1. Y2AsSb in P4/mmm: LDA electronic density of states near the Fermi level (within about 0.2 eV) 0.115 states/eV per atom
2. CsCl-type TiRu, [110], [001] shear strain component = +6.75%: vdW-DF3-opt2 electronic density of states near the Fermi level (within about 0.2 eV) 0.265 states/eV per atom, avg. Fermi velocity v_F 7.117 10⁵ m/s, strain energy 17.88 meV per atom, τ_shear 6.014 GPa
3. CoNiCu in #156, under 4 GPa: rMS-RPBEl electronic density of states near the Fermi level (within about 0.2 eV) 0.894 states/eV per atom, avg. Fermi velocity v_F 3.460 10⁵ m/s, spin polarisation in the vicinity of the Fermi level -65.11 %, maximum local spin moment 1.838 μB
4. ordered Hf1.5Ti0.5Au3 in #38: r2SCAN electronic density of states near the Fermi level (within about 0.2 eV) 0.513 states/eV per atom, spin polarisation in the vicinity of the Fermi level -1.39 %, maximum local spin moment 1.030 μB
5. YTi2N3 in #139, biaxially strained by +2% in the (001) plane: PBEsol (remark: doubtful: the average over energy may be far from the value at the Fermi level itself, and can even change the other way) electronic density of states near the Fermi level (within about 0.2 eV) 0.404 states/eV per atom
6. CuBeSe2 in I-42d, -1% uniaxial strain along [110]: EV93 electronic density of states near the Fermi level (within about 0.2 eV) 0.700 states/eV per atom
7. Cu2Au3Sn in Cmmm, on the lattice of Cu2In3Sn: HSE06 electronic density of states near the Fermi level (within about 0.2 eV) 0.270 states/eV per atom
8. Sc4Sb2GeP in P-3m1: PBEsol electronic density of states near the Fermi level (within about 0.2 eV) 0.343 states/eV per atom, G_H 37.17 GPa, Hill Young's modulus E_H 96.71 GPa, elastic constant C11 105.0 GPa, elastic constant C12 56.10 GPa, elastic constant C13 72.05 GPa
9. In3S4 in #65, cell parameters taken from Sc3S4: PBEsol electronic density of states near the Fermi level (within about 0.2 eV) 0.128 states/eV per atom, G_H 48.43 GPa, Hill Young's modulus E_H 126.7 GPa, ν (Hill average) 0.308, longitudinal acoustic velocity (polycrystalline average) 5.465 km s⁻¹, transverse sound velocity v_t of the polycrystalline aggregate 2.879 km s⁻¹
10. TiZn2Al5 in #12, biaxially strained by +1% in the (010) plane: r2SCAN electronic density of states near the Fermi level (within about 0.2 eV) 0.307 states/eV per atom, strain energy 1.922 meV per atom, half-trace of the in-plane stress tensor (compression negative) 1.874 GPa
11. Ca2Pt2In in #15, biaxially strained by +1% in the (100) plane: r2SCAN electronic density of states near the Fermi level (within about 0.2 eV) 0.322 states/eV per atom, strain energy 1.571 meV per atom, half-trace of the in-plane stress tensor (compression negative) 1.095 GPa
12. Hf2Ge in I4/mcm: HSE12s+SOC electronic density of states near the Fermi level (within about 0.2 eV) 0.364 states/eV per atom
13. LaGa6Al in #123, uniaxial [110] strain of +3%: PBEsol electronic density of states near the Fermi level (within about 0.2 eV) 0.379 states/eV per atom, applied uniaxial stress (σ > 0 for tension) 0.482 GPa
14. In3GaN3Sb in #38: r2SCAN electronic density of states near the Fermi level (within about 0.2 eV) 0.103 states/eV per atom, G_H 34.75 GPa, Hill Young's modulus E_H 92.43 GPa, ν (Hill average) 0.330, longitudinal acoustic velocity (polycrystalline average) 4.607 km s⁻¹, transverse sound velocity v_t of the polycrystalline aggregate 2.322 km s⁻¹
15. MgCuSTe in #123, under 4.5 GPa: r2SCAN electronic density of states near the Fermi level (within about 0.2 eV) 0.376 states/eV per atom, avg. Fermi velocity v_F 5.568 10⁵ m/s
16. Y2InC in P63/mmc: HISS electronic density of states near the Fermi level (within about 0.2 eV) 0.364 states/eV per atom
17. Cu5Al4 in #139, uniaxial [100] strain of -3%: WC electronic density of states near the Fermi level (within about 0.2 eV) 0.308 states/eV per atom
18. orthorhombic perovskite strontium molybdenum trioxide in #74, [100], [001] shear strain component = +4.5%: OFR2 (remark: doubtful) electronic density of states near the Fermi level (within about 0.2 eV) 0.415 states/eV per atom
19. Ba2Au4Zn3Ga in P-4m2, +1.5% biaxial strain in the (001) plane: r2SCAN electronic density of states near the Fermi level (within about 0.2 eV) 0.381 states/eV per atom, half-trace of the in-plane stress tensor (compression negative) 0.942 GPa
20. RuCo2NiGe2 in #156: HSE06 electronic density of states near the Fermi level (within about 0.2 eV) 0.233 states/eV per atom, spin polarisation in the vicinity of the Fermi level 28.83 %, maximum local spin moment 1.990 μB
21. Sc4IrPt2Zn in #166: HSE06 electronic density of states near the Fermi level (within about 0.2 eV) 0.377 states/eV per atom
22. LaCuO3 in #167, biaxially strained by +0.5% in the (0001) plane: r2SCAN electronic density of states near the Fermi level (within about 0.2 eV) 0.255 states/eV per atom, strain energy 0.428 meV per atom, half-trace of the in-plane stress tensor (compression negative) 1.396 GPa
23. Pt in R-3m: PBEsol electronic density of states near the Fermi level (within about 0.2 eV) 1.822 states/eV per atom, avg. Fermi velocity v_F 3.548 10⁵ m/s
24. CaIr2In2 in #139, initial space group Fmmm, No. 69: r2SCAN electronic density of states near the Fermi level (within about 0.2 eV) 0.408 states/eV per atom